Simulation summary

According to DFT (PBEsol), LaAg2GeSi (No. 107) (+2.4% biaxial strain in the (001) plane, other dimensions held) has a wavenumber of the lowest-lying optical phonon at the Brillouin zone centre (negative if imaginary) of 67.67 cm^-1. At the GFN1-xTB (tight binding) level, Si5GeSn4 (No. 119) (at 2 GPa) shows a wavenumber of the lowest-lying optical phonon at the Brillouin zone centre (negative if imaginary) of -31.85 cm^-1. At the r2SCAN meta-GGA level, Zr3CuAu2Ga3Sn3 (No. 2) (-3% biaxial strain in the (010) plane) shows a wavenumber of the lowest-lying optical phonon at the Brillouin zone centre (negative if imaginary) of 38.86 cm^-1. According to MACE-MPA-0 (machine-learned potential), Li2GaVO4 (No. 82) has a wavenumber of the lowest-lying optical phonon at the Brillouin zone centre (negative if imaginary) of 169.5 cm^-1. At the HSE06 hybrid DFT level, Ba2IrO4 (I4/mmm) (+1.2% shear strain between [100] and [001]) shows a wavenumber of the lowest-lying optical phonon at the Brillouin zone centre (negative if imaginary) of 94.75 cm^-1. At the BEEF-vdW level, SnGe5N8 (No. 216) shows a wavenumber of the lowest-lying optical phonon at the Brillouin zone centre (negative if imaginary) of 136.2 cm^-1. At the DFT (PBEsol) level, Ca2AgZn (No. 123) shows a wavenumber of the lowest-lying optical phonon at the Brillouin zone centre (negative if imaginary) of 39.46 cm^-1, a basal-plane resistivity due to electron-phonon scattering at 300 K of 14.16 μΩ·cm, a c-axis electron-phonon resistivity at 300 K of 14.31 μΩ·cm, an electron-phonon coupling constant λ of 0.400 and an electron mean free path at 300 K of 7.500 nm. According to HISS, Sc2CoIn (No. 123) (-0.5% biaxial strain in the (100) plane) has a wavenumber of the lowest-lying optical phonon at the Brillouin zone centre (negative if imaginary) of 127.7 cm^-1. According to DFT (PBEsol), Na2HfWO6 (No. 148) (remark: doubtful: two programs disagree under PBEsol) has a wavenumber of the lowest-lying optical phonon at the Brillouin zone centre (negative if imaginary) of 22.81 cm^-1. At the MACE-MPA-0 (machine-learned potential) level, Mo3Rh2Ni (P-6m2) shows a wavenumber of the lowest-lying optical phonon at the Brillouin zone centre (negative if imaginary) of 60.42 cm^-1. According to DFT (PBEsol), Hg2Zn3SSe4 (R3m) (+3.6% biaxial strain in the (11-20) plane, other dimensions held) has a wavenumber of the lowest-lying optical phonon at the Brillouin zone centre (negative if imaginary) of 23.47 cm^-1. According to r2SCAN meta-GGA, Ti2Co2Ag (No. 71) (remark: doubtful) has a wavenumber of the lowest-lying optical phonon at the Brillouin zone centre (negative if imaginary) of 86.79 cm^-1. At the DFT (PBEsol) level, Li4SrSb2 (No. 166) shows a wavenumber of the lowest-lying optical phonon at the Brillouin zone centre (negative if imaginary) of 65.14 cm^-1. At the MACE-MPA-0 (machine-learned potential) level, In3Al2P3As2 (No. 44) (on the lattice of In3Ga2P3As2) shows a wavenumber of the lowest-lying optical phonon at the Brillouin zone centre (negative if imaginary) of 54.30 cm^-1. According to PET-OMAD-S+D3(BJ) (machine-learned potential), SrZnSi2N4 (No. 82) has a wavenumber of the lowest-lying optical phonon at the Brillouin zone centre (negative if imaginary) of 158.1 cm^-1, an orientation-averaged phonon thermal conductivity at 300 K of 4.798 W/(m·K), a κ_lat ⊥ c at 300 K of 5.379 W/(m·K), a lattice thermal conductivity κL along c at 300 K of 3.636 W/(m·K) and an orientation-averaged phonon thermal conductivity at 300 K for isotopically pure material of 4.845 W/(m·K). According to rev-vdW-DF2, AuBr (No. 12) (on the lattice of AuI) has a wavenumber of the lowest-lying optical phonon at the Brillouin zone centre (negative if imaginary) of 52.36 cm^-1. At the HSE06 hybrid DFT level, Mg6PtAg (No. 139) shows a wavenumber of the lowest-lying optical phonon at the Brillouin zone centre (negative if imaginary) of 51.04 cm^-1. According to DFT (PBEsol), Sr2Rh3Sn (No. 166) has a wavenumber of the lowest-lying optical phonon at the Brillouin zone centre (negative if imaginary) of 46.95 cm^-1, a basal-plane resistivity due to electron-phonon scattering at 300 K of 40.88 μΩ·cm, a c-axis electron-phonon resistivity at 300 K of 24.73 μΩ·cm, an electron-phonon coupling constant λ of 0.441 and an electron mean free path at 300 K of 5.731 nm. At the DFT (PBEsol) level, NbPd2 (No. 139) shows a wavenumber of the lowest-lying optical phonon at the Brillouin zone centre (negative if imaginary) of 145.6 cm^-1. At the MACE-MPA-0 (machine-learned potential) level, In2Al4P3Sb3 (No. 156) shows a wavenumber of the lowest-lying optical phonon at the Brillouin zone centre (negative if imaginary) of 26.28 cm^-1. According to PET-MAD-S 1.6 (machine-learned potential), VMoSi3Ge (No. 8) (+4.5% biaxial strain in the (100) plane, other dimensions held) has a wavenumber of the lowest-lying optical phonon at the Brillouin zone centre (negative if imaginary) of 143.0 cm^-1. At the DFT (PBEsol) level, BaSrCdP2 (No. 36) shows a wavenumber of the lowest-lying optical phonon at the Brillouin zone centre (negative if imaginary) of 67.34 cm^-1. At the PET-OMat-S (machine-learned potential) level, RhIr2Al3 (P4/mmm) shows a wavenumber of the lowest-lying optical phonon at the Brillouin zone centre (negative if imaginary) of 90.33 cm^-1. At the r2SCAN+rVV10 level, GeSb2Se4 (No. 166) (-2.25% uniaxial strain along [0001], other dimensions held) shows a wavenumber of the lowest-lying optical phonon at the Brillouin zone centre (negative if imaginary) of 17.10 cm^-1. At the DFT (PBEsol) level, TiTa3C2P2 (No. 156) shows a wavenumber of the lowest-lying optical phonon at the Brillouin zone centre (negative if imaginary) of 101.5 cm^-1, a basal-plane resistivity due to electron-phonon scattering at 300 K of 14.47 μΩ·cm, a c-axis electron-phonon resistivity at 300 K of 13.26 μΩ·cm, an electron-phonon coupling constant λ of 0.276 and an electron mean free path at 300 K of 11.89 nm. According to DFT (PBEsol), cotunnite HfO2 (+2.4% biaxial strain in the (001) plane, other dimensions held) has a wavenumber of the lowest-lying optical phonon at the Brillouin zone centre (negative if imaginary) of 75.15 cm^-1, an average ε∞ of 5.812 and a long-wavelength index of refraction (isotropic average) of 2.411. Experiment gives unstrained HfO2 (phase not stated) an electronic permittivity of 4 (refractive index squared) and a refractive index of 1.95 (infrared). According to r2SCAN meta-GGA, In2S (P-3m1) has a wavenumber of the lowest-lying optical phonon at the Brillouin zone centre (negative if imaginary) of 78.48 cm^-1. According to MACE-MPA-0 (machine-learned potential), Sc2RhNi (No. 123) has a wavenumber of the lowest-lying optical phonon at the Brillouin zone centre (negative if imaginary) of 118.1 cm^-1. According to DFT (PBEsol), LaMo2B2N (No. 139) has a wavenumber of the lowest-lying optical phonon at the Brillouin zone centre (negative if imaginary) of 122.4 cm^-1. At the DFT (PBEsol) level, WRuN2 (No. 156) shows a wavenumber of the lowest-lying optical phonon at the Brillouin zone centre (negative if imaginary) of 85.78 cm^-1. According to DFT (PBEsol), CsRbBr2 (No. 166) has a wavenumber of the lowest-lying optical phonon at the Brillouin zone centre (negative if imaginary) of 53.10 cm^-1, an average ε∞ of 2.628, a long-wavelength index of refraction (isotropic average) of 1.621 and a Δn (ne − no) of 0.003. According to r2SCAN meta-GGA, CoPt2Ni2 (No. 107) has a wavenumber of the lowest-lying optical phonon at the Brillouin zone centre (negative if imaginary) of 54.53 cm^-1.